{"formula": "HfTa2Nb2C5", "sg": "R-3m", "xc": "PET-MAD-S 1.6 (machine-learned potential)", "lowest optical phonon at the zone centre (negative if imaginary) [cm⁻¹]": 79.88}